half-Heusler MgCuSb was studied in PET-OMAD-S (machine-learned potential), where its G_Hill equals 36.74 GPa, its modulus of elasticity (Hill average) equals 93.47 GPa, its elastic tensor component C11 equals 104.9 GPa, its elastic tensor component C12 equals 50.00 GPa, its elastic tensor component C44 equals 44.66 GPa and its largest normal-mode wavenumber at the simulation cell's Brillouin-zone center equals 235.0 cm^-1.